Calculated properties

Formula  Space group  Case  Theory  Remark  Result  lab value
vacuum-separated HfO2 (-101) slab containing 8 cation layers and constructed from the monoclinic structure (space group P21/c)  -  with 4 H2O taken up on each face per 35 Å² cell  one-shot HSE06 on r2SCAN+rVV10 orbitals and geometries  the same calculation in r2SCAN+rVV10 missed its lab check  surface energy (mean of both faces, relative to the crystal and free H2O at 0 K) -0.38 J/m²; energy change from the bare film (per H2O taken up, negative if favorable) -1.004 eV  -
unsupported (112) nanosheet comprising 7 cationic layers of t-ZrO2 (P42/nmc)  -  indexed on a 3.6 × 3.6 × 5.2 Å cell, bare  r2SCAN on r2SCAN+rVV10 geometries  not checked against measurements  surface energy (mean of both faces) 1.65 J/m²; energy relative to the bulk monoclinic (P21/c) phase 624.2 meV per cation; energy of the crystal that it was cut from relative to the bulk monoclinic (P21/c) phase 79.8 meV per cation; magnitude of the difference between its faces' vacuum levels 0.00 eV  -
RuAl  Pm-3m  (100) surface, outer planes as cut: Al/Ru/Al/Ru at depths of 0.0/1.5/3.0/4.5 Å  rev-vdW-DF2  not checked against measurements  surface energy (at mid-range chemical potentials) 1.74 J/m²; surface energy (Al-poor limit) 1.93 J/m²; surface energy (Al-rich limit) 1.56 J/m²  -
copper(401) surface  Fm-3m, #225  unreconstructed, vicinal to (100)  RPBE on rescaled PBEsol geometries  not checked against measurements  surface energy 1.32 J/m²  Cu (fcc, Fm-3m): mean surface energy = 1.7 J/m²
6-cation-layer unsupported (001) slab of anatase TiO2 (space group I41/amd)  -  2×2 cell, with 3 HF taken up on each face per 57 Å² cell  PBEsol on r2SCAN+rVV10 geometries  not checked against measurements  surface energy (mean of both faces, relative to the crystal and free HF at 0 K) -0.29 J/m²; energy change from the bare film (per HF taken up, negative if favorable) -1.652 eV  -
TiSi  Pnma  (101) surface, outer planes as cut: Ti/Ti/TiSi/Si at depths of 0.0/0.4/1.4/1.8 Å, axes: 6.5 × 3.6 × 5.0 Å  rev-vdW-DF2  not checked against measurements  surface energy (at mid-range chemical potentials) 3.07 J/m²; surface energy (Si-poor limit) 2.95 J/m²; surface energy (Si-rich limit) 3.19 J/m²  -
Ni2Al3  P-3m1  (0001) surface, outer planes as cut: Ni/Al/Al/Ni at depths of 0.0/1.0/2.4/3.5 Å, axes: 4.0 × 4.0 × 4.9 Å  r2SCAN+rVV10//rev-vdW-DF2  not checked against measurements  surface energy (at mid-range chemical potentials) 3.56 J/m²  -
AlCu(100) surface  C2/m, #12  outer planes as cut: Al/Cu/AlCu/Cu at depths of 0.0/0.1/1.2/2.3 Å, axes: 12.1 × 4.1 × 6.9 Å  r2SCAN+rVV10//rev-vdW-DF2  not checked against measurements  surface energy 1.65 J/m²  -
Mo3Al  Pm-3n  (210) surface, outer planes as cut: AlMo4/Mo/Al/Mo at depths of 0.0/0.6/1.1/1.7 Å  r2SCAN+rVV10//rev-vdW-DF2  not checked against measurements  surface energy (at mid-range chemical potentials) 3.59 J/m²  -
hafnium monosilicide(011) surface  Pnma, #62  outer planes as cut: Si2/Si2/Hf2/Hf2 at depths of 0.0/0.7/1.5/2.2 Å, axes: 6.9 × 3.8 × 5.2 Å  RPBE//rev-vdW-DF2  not checked against measurements  surface energy (at mid-range chemical potentials) 1.83 J/m²  -
free-standing α-Al2O3(0001) thin film (corundum, R-3c, 8 cation layers)  -  indexed on a 4.8 × 4.8 × 13.0 Å cell, with 1 NH3 taken up on each face per 20 Å² cell  r2SCAN+rVV10  not checked against measurements  surface energy (mean of both faces, relative to the crystal and free NH3 at 0 K) 1.03 J/m²; energy relative to the bulk α (corundum, R-3c) phase and free NH3 at 0 K 156.5 meV per cation; energy change from the bare film (per NH3 taken up, negative if favorable) -1.371 eV  -
tungsten disilicide(210) surface  -  C11b structure, unreconstructed, vicinal to (110)  PBEsol  not checked against measurements  surface energy 2.76 J/m²  -
NiSi2  Fm-3m  (331) surface, outer planes as cut: Si/Si/Ni/Si at depths of 0.0/0.6/0.9/1.2 Å  optB88-vdW//rev-vdW-DF2  not checked against measurements; in this method the crystal is unstable against its neighbouring phases  surface energy (at mid-range chemical potentials) 1.30 J/m²  -
Pca2_1 Hf0.5Zr0.5O2 (101) slab in vacuum (8 cation layers)  -  polar axis c, Hf and Zr in alternate planes, with 1 × (NH2⁻ added on the positive face and H⁺ added on the negative face) per 37 Å² cell  PBEsol on r2SCAN+rVV10 geometries  not checked against measurements  surface energy (mean of both faces, relative to the crystal and free NH3 at 0 K) 1.32 J/m²; energy relative to the bulk monoclinic (P21/c) phase and free NH3 at 0 K 435.3 meV per cation; energy of the crystal that it was cut from relative to the bulk monoclinic (P21/c) phase 55.2 meV per cation; energy change from the bare film (per pair of charges put on the faces, taking up NH3, negative if favorable) -2.333 eV  -
8-cation-layer CeO2(110) slab (fluorite, Fm-3m) in vacuum  -  with 6 H2O taken up on each face per 42 Å² cell  r2SCAN on r2SCAN+rVV10 geometries  the same calculation in r2SCAN+rVV10 missed its lab check  surface energy (mean of both faces, relative to the crystal and free H2O at 0 K) -0.75 J/m²; energy change from the bare film (per H2O taken up, negative if favorable) -0.854 eV  -
rhodium silicide(101) surface  Pnma, #62  outer planes as cut: Rh2/Rh2/Si/Si at depths of 0.0/1.7/1.9/2.4 Å, axes: 5.6 × 3.1 × 6.4 Å  RPBE//rev-vdW-DF2  not checked against measurements  surface energy (at mid-range chemical potentials) 3.41 J/m²  -